Simulation summary

4H-SiC, Cl_C–P_C, most stable configuration of each charge state by HSE06 hybrid DFT (remark: a charge isn't stable at this strain; not checked against measurements) => defect level E(0/-1) − E_v, (001) biaxial strain of -2% 3.009 eV